Q: What does r2SCAN+rVV10 with HSE06 band edges give for GaP(110) [F4̄3m]/MgO₂H₂(0001) [P3̄m1]?
A: The valence band step from MgO₂H₂ to GaP is -0.01 eV and the conduction band step from MgO₂H₂ to GaP is -4.34 eV.